Relaxed structures from a DFT study of HCOO adsorbed on Ru(10-15) precovered with 1.8 PhEt per nm²

They can include metastable forms and reference structures, such as a clean host or a free molecule. Learned potentials proposed many of the starting structures, and made any amorphous part.

A slab (C25H31O2Ru100), relaxed in rev-vdW-DF2 with the first 50 atoms held:
158
Lattice="14.2115 0 0 -6.4626 11.9131 0 0 0 25" pbc="T T F"
Ru 7.378 0.919 6
Ru 6.086 3.301 6
Ru 4.793 5.684 6
Ru 3.501 8.067 6
Ru 2.208 10.449 6
Ru 0.273 0.148 6.134
Ru -1.02 2.53 6.134
Ru -2.312 4.913 6.134
Ru -3.605 7.296 6.134
Ru -4.897 9.678 6.134
Ru 4.793 1.058 6.803
Ru 3.501 3.441 6.803
Ru 2.208 5.824 6.803
Ru 0.916 8.206 6.803
Ru -0.377 10.589 6.803
Ru 11.899 0.287 6.937
Ru 10.607 2.67 6.937
Ru 9.314 5.053 6.937
Ru 8.022 7.435 6.937
Ru 6.729 9.818 6.937
Ru 2.208 1.198 7.607
Ru 0.916 3.581 7.607
Ru -0.377 5.963 7.607
Ru -1.669 8.346 7.607
Ru -2.962 10.729 7.607
Ru 9.314 0.427 7.741
Ru 8.022 2.81 7.741
Ru 6.729 5.192 7.741
Ru 5.437 7.575 7.741
Ru 4.144 9.957 7.741
Ru -0.377 1.338 8.411
Ru -1.669 3.72 8.411
Ru -2.962 6.103 8.411
Ru -4.254 8.485 8.411
Ru -5.547 10.868 8.411
Ru 6.729 0.567 8.544
Ru 5.437 2.949 8.544
Ru 4.144 5.332 8.544
Ru 2.852 7.714 8.544
Ru 1.559 10.097 8.544
Ru 11.25 1.477 9.214
Ru 9.957 3.86 9.214
Ru 8.665 6.242 9.214
Ru 7.372 8.625 9.214
Ru 6.08 11.008 9.214
Ru 4.144 0.706 9.348
Ru 2.852 3.089 9.348
Ru 1.559 5.471 9.348
Ru 0.267 7.854 9.348
Ru -1.026 10.237 9.348
Ru 8.668 1.617 10.009
Ru 7.377 4.003 10.024
Ru 6.081 6.383 10.018
Ru 4.787 8.767 10.015
Ru 3.503 11.153 10.018
Ru 1.568 0.851 10.109
Ru 0.283 3.236 10.127
Ru -1.019 5.612 10.114
Ru -2.316 8.001 10.12
Ru -3.599 10.377 10.126
Ru 6.07 1.754 10.791
Ru 4.784 4.134 10.791
Ru 3.503 6.511 10.769
Ru 2.212 8.919 10.799
Ru 0.907 11.3 10.782
Ru 13.181 0.982 10.927
Ru 11.881 3.378 10.948
Ru 10.607 5.745 10.939
Ru 8.018 10.519 10.941
Ru 9.313 8.121 10.96
Ru 3.463 1.888 11.619
Ru 0.861 6.639 11.624
Ru -0.412 9.037 11.639
Ru 10.595 1.134 11.71
Ru 9.29 3.483 11.714
Ru 2.184 4.261 11.653
Ru 7.978 5.892 11.719
Ru 6.728 8.277 11.697
Ru 5.45 10.652 11.69
Ru -1.706 11.425 11.658
Ru 0.869 2.017 12.32
Ru -0.392 4.385 12.329
Ru -1.667 6.812 12.311
Ru -3.006 9.184 12.341
Ru -4.29 11.555 12.32
Ru 7.963 1.252 12.462
Ru 6.698 3.625 12.463
Ru 5.421 5.98 12.47
Ru 4.154 8.397 12.513
Ru 2.82 10.83 12.532
Ru 12.593 2.195 13.073
Ru 8.7 9.38 13.124
Ru 7.4 11.726 13.11
Ru 11.328 4.58 13.165
Ru 2.817 6.175 13.234
Ru 10 6.942 13.153
Ru 0.267 10.961 13.2
Ru 5.459 1.396 13.334
Ru 4.163 3.796 13.308
Ru 1.502 8.585 13.259
H 3.38 11.834 14.034
H 1.56 1.182 14.603
C 4.636 8.922 14.58
H 5.595 9.44 14.574
H 8.849 3.828 14.674
C 4.619 7.503 14.745
H 5.591 7 14.84
H -0.84 7.565 14.847
C 3.448 9.703 14.834
C 9.606 4.594 14.851
C 9.185 5.975 14.964
H -2.575 9.43 14.955
C 3.624 11.181 14.985
H 8.119 6.193 15.055
H 4.697 11.408 15.083
C 10.914 4.191 15.24
C 3.434 6.815 15.184
C 2.237 9.033 15.231
O 8.296 9.447 15.193
O 7.163 11.409 15.179
C 4.343 1.06 15.345
C 6.037 2.812 15.284
C 5.013 3.833 15.32
C -2.297 5.217 15.259
C -2.688 6.61 15.342
C 2.204 7.582 15.26
C 3.311 2.047 15.441
H 7.078 3.126 15.382
H 0.806 3.452 15.372
C 10.152 6.959 15.363
H 4.064 0.014 15.486
C 5.72 1.442 15.477
H 11.131 3.165 15.545
C 3.643 3.417 15.481
H -1.27 4.963 15.529
C 1.9 1.583 15.597
H 5.323 4.837 15.615
C -1.602 7.61 15.656
H 9.826 7.93 15.73
H 6.471 0.745 15.843
H 2.881 4.125 15.803
H 3.544 5.938 15.823
H 1.361 7.114 15.772
C -2.04 9.054 15.848
H 1.488 9.586 15.801
C 7.669 10.397 15.753
H 1.735 11.701 15.932
H -1.16 9.701 15.996
H 9.462 1.019 16.092
H -0.114 2.139 16.133
C 0.881 2.608 16.078
C 2.812 11.847 16.088
H 1.893 0.693 16.251
H -1.08 7.25 16.565
H -2.704 9.175 16.718
H 7.545 10.331 16.852
H 1.134 3.001 17.076
H 3.082 11.438 17.075

A slab (C25H31O2Ru100), relaxed in rev-vdW-DF2 with the first 50 atoms held:
158
Lattice="14.2115 0 0 -6.4626 11.9131 0 0 0 25" pbc="T T F"
Ru 7.378 0.919 6
Ru 6.086 3.301 6
Ru 4.793 5.684 6
Ru 3.501 8.067 6
Ru 2.208 10.449 6
Ru 0.273 0.148 6.134
Ru -1.02 2.53 6.134
Ru -2.312 4.913 6.134
Ru -3.605 7.296 6.134
Ru -4.897 9.678 6.134
Ru 4.793 1.058 6.803
Ru 3.501 3.441 6.803
Ru 2.208 5.824 6.803
Ru 0.916 8.206 6.803
Ru -0.377 10.589 6.803
Ru 11.899 0.287 6.937
Ru 10.607 2.67 6.937
Ru 9.314 5.053 6.937
Ru 8.022 7.435 6.937
Ru 6.729 9.818 6.937
Ru 2.208 1.198 7.607
Ru 0.916 3.581 7.607
Ru -0.377 5.963 7.607
Ru -1.669 8.346 7.607
Ru -2.962 10.729 7.607
Ru 9.314 0.427 7.741
Ru 8.022 2.81 7.741
Ru 6.729 5.192 7.741
Ru 5.437 7.575 7.741
Ru 4.144 9.957 7.741
Ru -0.377 1.338 8.411
Ru -1.669 3.72 8.411
Ru -2.962 6.103 8.411
Ru -4.254 8.485 8.411
Ru -5.547 10.868 8.411
Ru 6.729 0.567 8.544
Ru 5.437 2.949 8.544
Ru 4.144 5.332 8.544
Ru 2.852 7.714 8.544
Ru 1.559 10.097 8.544
Ru 11.25 1.477 9.214
Ru 9.957 3.86 9.214
Ru 8.665 6.242 9.214
Ru 7.372 8.625 9.214
Ru 6.08 11.008 9.214
Ru 4.144 0.706 9.348
Ru 2.852 3.089 9.348
Ru 1.559 5.471 9.348
Ru 0.267 7.854 9.348
Ru -1.026 10.237 9.348
Ru 8.67 1.621 10.011
Ru 7.38 4.002 10.006
Ru 6.08 6.38 10.008
Ru 4.785 8.764 10.012
Ru 3.496 11.149 10.016
Ru 1.57 0.846 10.132
Ru 0.279 3.243 10.117
Ru -1.012 5.626 10.139
Ru -2.31 7.996 10.119
Ru -3.602 10.385 10.134
Ru 6.082 1.762 10.781
Ru 4.798 4.142 10.772
Ru 3.499 6.525 10.778
Ru 2.206 8.908 10.77
Ru 0.912 11.287 10.771
Ru 13.176 0.984 10.918
Ru 11.893 3.362 10.923
Ru 9.312 8.131 10.948
Ru 10.586 5.76 10.956
Ru 8.008 10.495 10.958
Ru 3.48 1.893 11.648
Ru 2.208 4.275 11.647
Ru 0.901 6.652 11.645
Ru -0.414 9.018 11.624
Ru -1.703 11.411 11.646
Ru 10.59 1.114 11.725
Ru 9.292 3.497 11.728
Ru 7.989 5.867 11.709
Ru 6.693 8.271 11.704
Ru 5.415 10.638 11.707
Ru -0.422 4.444 12.336
Ru -1.715 6.781 12.342
Ru -2.952 9.193 12.321
Ru -4.296 11.517 12.341
Ru 7.968 1.268 12.449
Ru 0.882 2.046 12.361
Ru 6.682 3.617 12.463
Ru 5.379 5.999 12.456
Ru 4.107 8.36 12.457
Ru 2.842 10.799 12.555
Ru 12.524 2.225 13.132
Ru 11.286 4.594 13.075
Ru 7.411 11.768 13.123
Ru 5.465 1.436 13.205
Ru 9.995 6.949 13.167
Ru 8.696 9.319 13.17
Ru 4.2 3.772 13.266
Ru 2.881 6.138 13.265
Ru 1.579 8.505 13.277
Ru 0.222 10.988 13.277
H 7.028 6.573 14.523
C 0.943 2.147 14.572
H 9.758 0.59 14.727
C 3.424 10.332 14.711
C 2.726 11.573 14.703
H 1.951 2.533 14.76
C -0.162 3.073 14.75
H 0.082 4.147 14.793
C 7.922 7.149 14.779
H 4.517 10.345 14.751
C 0.695 0.744 14.911
C 7.79 8.556 15.001
C 9.116 6.445 15.087
H 6.789 8.976 15.126
C 2.737 9.102 15.097
H -2.013 9.239 15.132
C 1.323 11.62 15.095
H 1.561 0.157 15.204
C 13.594 0.294 15.247
C 12.765 2.662 15.241
H -2.456 4.576 15.181
H 9.073 5.365 15.23
C 12.507 1.252 15.255
H 9.881 2.843 15.37
O 4.108 3.911 15.365
O 3.106 5.945 15.36
C 10.295 7.21 15.385
C 1.341 9.124 15.405
C 8.96 9.289 15.407
C 0.644 10.395 15.371
H -3.039 11.439 15.394
H 7.393 0.648 15.488
H 3.34 8.263 15.453
C -4.004 8.629 15.528
H 11.539 0.901 15.61
H -3.014 6.714 15.748
H -0.341 7.851 15.789
H -5.353 10.288 15.821
H 6.981 11.26 15.774
C 11.836 3.679 15.865
C 3.632 4.94 15.928
H 1.228 7.049 15.941
C -2.753 9.355 15.95
H -0.319 10.444 15.881
C 0.69 7.982 16.156
C 10.447 3.183 16.253
C -2.884 10.832 16.301
H 9.874 3.988 16.733
H -1.871 4.102 16.756
H -2.332 8.8 16.809
H -1.964 11.201 16.777
H 10.509 2.354 16.974
H 3.679 4.967 17.034
H -3.704 11.022 17.01
C 0.68 8.226 17.673
H 0.138 9.149 17.933
H 1.707 8.322 18.058
H 0.196 7.389 18.199

A slab (C25H31O2Ru100), relaxed in rev-vdW-DF2 with the first 50 atoms held:
158
Lattice="14.2115 0 0 -6.4626 11.9131 0 0 0 25" pbc="T T F"
Ru 7.378 0.919 6
Ru 6.086 3.301 6
Ru 4.793 5.684 6
Ru 3.501 8.067 6
Ru 2.208 10.449 6
Ru 0.273 0.148 6.134
Ru -1.02 2.53 6.134
Ru -2.312 4.913 6.134
Ru -3.605 7.296 6.134
Ru -4.897 9.678 6.134
Ru 4.793 1.058 6.803
Ru 3.501 3.441 6.803
Ru 2.208 5.824 6.803
Ru 0.916 8.206 6.803
Ru -0.377 10.589 6.803
Ru 11.899 0.287 6.937
Ru 10.607 2.67 6.937
Ru 9.314 5.053 6.937
Ru 8.022 7.435 6.937
Ru 6.729 9.818 6.937
Ru 2.208 1.198 7.607
Ru 0.916 3.581 7.607
Ru -0.377 5.963 7.607
Ru -1.669 8.346 7.607
Ru -2.962 10.729 7.607
Ru 9.314 0.427 7.741
Ru 8.022 2.81 7.741
Ru 6.729 5.192 7.741
Ru 5.437 7.575 7.741
Ru 4.144 9.957 7.741
Ru -0.377 1.338 8.411
Ru -1.669 3.72 8.411
Ru -2.962 6.103 8.411
Ru -4.254 8.485 8.411
Ru -5.547 10.868 8.411
Ru 6.729 0.567 8.544
Ru 5.437 2.949 8.544
Ru 4.144 5.332 8.544
Ru 2.852 7.714 8.544
Ru 1.559 10.097 8.544
Ru 11.25 1.477 9.214
Ru 9.957 3.86 9.214
Ru 8.665 6.242 9.214
Ru 7.372 8.625 9.214
Ru 6.08 11.008 9.214
Ru 4.144 0.706 9.348
Ru 2.852 3.089 9.348
Ru 1.559 5.471 9.348
Ru 0.267 7.854 9.348
Ru -1.026 10.237 9.348
Ru 8.667 1.62 10.025
Ru 7.376 4.003 10.021
Ru 6.081 6.384 10.021
Ru 4.789 8.765 10.006
Ru 3.501 11.154 10.013
Ru 1.573 0.852 10.141
Ru 0.284 3.231 10.142
Ru -1.009 5.613 10.122
Ru -2.301 8.003 10.128
Ru -3.608 10.379 10.117
Ru 6.085 1.754 10.762
Ru 4.793 4.143 10.775
Ru 3.499 6.525 10.775
Ru 2.204 8.91 10.775
Ru 0.907 11.295 10.79
Ru 11.889 3.377 10.934
Ru 10.591 5.727 10.946
Ru 8.024 10.508 10.932
Ru 13.175 0.98 10.954
Ru 9.283 8.13 10.958
Ru 0.904 6.662 11.646
Ru -1.705 11.402 11.606
Ru 10.575 1.103 11.718
Ru 3.482 1.888 11.65
Ru 9.27 3.507 11.733
Ru 2.192 4.27 11.65
Ru 7.994 5.873 11.723
Ru 6.702 8.252 11.717
Ru -0.399 9.05 11.658
Ru 5.394 10.651 11.708
Ru 0.887 1.996 12.341
Ru -0.368 4.44 12.337
Ru -1.718 6.82 12.313
Ru -2.995 9.152 12.318
Ru -4.242 11.565 12.328
Ru 7.972 1.256 12.505
Ru 6.661 3.637 12.465
Ru 5.37 6.001 12.47
Ru 4.084 8.376 12.46
Ru 2.838 10.765 12.455
Ru 12.606 2.216 13.149
Ru 10.03 6.978 13.076
Ru 7.405 11.687 13.125
Ru 11.319 4.629 13.173
Ru 1.614 8.572 13.208
Ru 8.712 9.309 13.206
Ru 5.425 1.422 13.278
Ru 4.144 3.808 13.268
Ru 2.857 6.199 13.275
Ru 0.312 10.908 13.342
H 5.852 8.954 14.593
C 6.791 9.475 14.811
H 3.347 11.326 14.838
C -1.12 4.518 14.904
H -0.27 5.21 14.883
H 6.915 6.812 14.872
H -1.049 7.547 14.884
C 7.431 0.992 15.029
H 8.279 1.688 15.035
C 6.734 10.899 15.034
H 10.174 2.001 15.053
C 11.002 2.708 15.068
C -0.816 3.102 15.05
C -5.031 10.778 15.142
C 10.71 4.107 15.198
C 7.916 8.673 15.168
H -1.988 10.44 15.197
C -1.151 11.141 15.207
H -4.07 11.297 15.205
C -6.231 11.585 15.219
C 5.024 0.651 15.302
C 6.127 1.558 15.31
C 12.317 2.199 15.286
H 0.218 2.826 15.27
C -2.41 5.04 15.267
H 8.62 6.64 15.26
H 5.769 11.33 15.3
C 1.256 11.512 15.322
O 4.049 4.01 15.366
O 2.934 5.989 15.368
H -3.444 6.913 15.399
H 2.584 8.957 15.412
C -5.052 9.367 15.352
H 9.696 4.42 15.461
C 7.713 7.223 15.518
C 0.145 10.636 15.513
H 4.036 0.984 15.629
H 0.301 0.66 15.675
H 12.458 1.227 15.749
H 6.033 2.575 15.69
H -4.158 8.849 15.701
C 2.672 11.13 15.706
C 3.498 5.003 15.93
C -2.599 6.397 15.908
C -1.387 7.316 15.912
H 0.282 9.618 15.876
C 2.866 9.7 16.189
H -1.64 8.271 16.398
H 3.925 9.508 16.419
H -0.541 6.873 16.46
H 3.006 11.828 16.499
H -2.945 6.232 16.947
H 3.509 5.008 17.038
C 7.359 7.021 16.995
H 2.274 9.486 17.092
H 7.203 5.954 17.213
H 6.432 7.559 17.25
H 8.157 7.395 17.655

A slab (C25H31O2Ru100), relaxed in rev-vdW-DF2 with the first 50 atoms held:
158
Lattice="14.2115 0 0 -6.4626 11.9131 0 0 0 25" pbc="T T F"
Ru 7.378 0.919 6
Ru 6.086 3.301 6
Ru 4.793 5.684 6
Ru 3.501 8.067 6
Ru 2.208 10.449 6
Ru 0.273 0.148 6.134
Ru -1.02 2.53 6.134
Ru -2.312 4.913 6.134
Ru -3.605 7.296 6.134
Ru -4.897 9.678 6.134
Ru 4.793 1.058 6.803
Ru 3.501 3.441 6.803
Ru 2.208 5.824 6.803
Ru 0.916 8.206 6.803
Ru -0.377 10.589 6.803
Ru 11.899 0.287 6.937
Ru 10.607 2.67 6.937
Ru 9.314 5.053 6.937
Ru 8.022 7.435 6.937
Ru 6.729 9.818 6.937
Ru 2.208 1.198 7.607
Ru 0.916 3.581 7.607
Ru -0.377 5.963 7.607
Ru -1.669 8.346 7.607
Ru -2.962 10.729 7.607
Ru 9.314 0.427 7.741
Ru 8.022 2.81 7.741
Ru 6.729 5.192 7.741
Ru 5.437 7.575 7.741
Ru 4.144 9.957 7.741
Ru -0.377 1.338 8.411
Ru -1.669 3.72 8.411
Ru -2.962 6.103 8.411
Ru -4.254 8.485 8.411
Ru -5.547 10.868 8.411
Ru 6.729 0.567 8.544
Ru 5.437 2.949 8.544
Ru 4.144 5.332 8.544
Ru 2.852 7.714 8.544
Ru 1.559 10.097 8.544
Ru 11.25 1.477 9.214
Ru 9.957 3.86 9.214
Ru 8.665 6.242 9.214
Ru 7.372 8.625 9.214
Ru 6.08 11.008 9.214
Ru 4.144 0.706 9.348
Ru 2.852 3.089 9.348
Ru 1.559 5.471 9.348
Ru 0.267 7.854 9.348
Ru -1.026 10.237 9.348
Ru 8.666 1.617 10.027
Ru 7.375 4.003 9.995
Ru 6.081 6.392 9.999
Ru 4.796 8.766 10.004
Ru 3.5 11.153 10.008
Ru 1.565 0.856 10.115
Ru 0.277 3.23 10.125
Ru -1.021 5.608 10.117
Ru -2.307 7.992 10.124
Ru -3.596 10.385 10.123
Ru 6.082 1.764 10.781
Ru 4.795 4.145 10.791
Ru 3.494 6.522 10.752
Ru 2.204 8.911 10.791
Ru 0.916 11.297 10.778
Ru 13.187 0.979 10.941
Ru 11.891 3.369 10.921
Ru 10.598 5.749 10.914
Ru 9.303 8.14 10.931
Ru 8.015 10.521 10.954
Ru 2.187 4.248 11.627
Ru 0.881 6.666 11.633
Ru -1.701 11.408 11.613
Ru 10.59 1.113 11.72
Ru 3.463 1.884 11.655
Ru 9.285 3.508 11.727
Ru 7.991 5.876 11.716
Ru 6.738 8.279 11.691
Ru -0.41 9.023 11.653
Ru 5.415 10.651 11.723
Ru 0.871 2.015 12.339
Ru -0.369 4.383 12.322
Ru -3.005 9.203 12.324
Ru -4.285 11.562 12.329
Ru 6.706 3.642 12.439
Ru -1.707 6.789 12.384
Ru 2.824 10.783 12.445
Ru 5.419 6.028 12.52
Ru 4.103 8.393 12.487
Ru 7.992 1.265 12.578
Ru 12.582 2.187 13.085
Ru 11.255 4.523 13.117
Ru 9.993 6.958 13.112
Ru 8.733 9.386 13.12
Ru 7.429 11.735 13.128
Ru 4.155 3.812 13.236
Ru 1.583 8.561 13.238
Ru 5.365 1.465 13.274
Ru 2.758 6.137 13.269
Ru 0.296 10.844 13.28
C 5.653 7.428 14.5
H 6.647 7.88 14.51
C -1.703 6.916 14.62
C 4.507 8.309 14.622
C 5.553 6.026 14.729
C 8.467 0.838 14.76
H 9.553 0.928 14.832
C 7.671 2.017 14.787
H 8.175 2.986 14.832
H -0.385 5.18 14.773
C -1.436 5.503 14.763
H -0.866 7.609 14.767
H 4.701 9.344 14.926
H 6.46 5.476 14.999
C -3.051 7.389 14.961
C 3.232 7.703 15.016
H -1.266 2.73 15.075
C 4.253 5.441 15.066
C 1.388 11.474 15.111
C 6.265 1.97 15.185
H 3.121 2.165 15.2
C -2.431 4.566 15.204
C 10.424 5.032 15.238
C 10.122 6.451 15.25
O 8.401 9.433 15.195
O 7.217 11.369 15.188
H -3.171 8.428 15.277
C 5.624 0.703 15.396
C 3.128 6.308 15.364
C -0.018 11.417 15.366
H 2.468 8.372 15.458
H 2.039 10.69 15.505
H 5.839 2.877 15.619
H 9.652 4.34 15.581
H 4.251 4.472 15.59
H -2.729 11.646 15.573
H 9.199 6.798 15.723
H 11.294 2.559 15.789
C 12.177 3.218 15.752
C 7.746 10.367 15.754
H -0.426 10.527 15.859
H 1.782 4.771 16.007
C 4.281 0.543 16.09
H 1.113 6.411 16.086
C 3.38 1.769 16.198
C 2.025 5.816 16.269
H 2.436 1.502 16.698
H 3.851 2.573 16.787
H 7.625 10.295 16.852
H 4.489 0.163 17.11
C -1.366 3.285 17.132
H -0.454 3.899 17.097
H -1.089 2.278 17.476
C 2.413 5.905 17.752
H 12.16 3.732 17.869
H 3.307 5.299 17.963
H 2.637 6.944 18.038
H 1.597 5.542 18.394
